Simulation summary

Calculations on the elementary step Al(C2H5)2* → Al(C2H5)* + C2H5* over Al/Cu-terminated CuAl2(101) (θ phase) with r2SCAN+rVV10//rev-vdW-DF2 (remark: this method puts whole depositions too far uphill) yield a reaction energy (each species adsorbed separately) of -0.34 eV.

With optB86b-vdW, we obtain for an antiparallel bilayer of CdI2-type ZnBr2 on ZrS2 sliding from AbC AcB to AbC BaC stacking (stacking order: bottom → top, anions: uppercase, in-plane lattices: strained to match) (remark: not checked against measurements) a lattice constant of 3.684 Å, a change in the electrostatic potential step (vacuum above minus below) of -46.6 mV and a switchable 2D polarization (half the magnitude of the change in the vertical dipole per area) of 0.206 pC/m.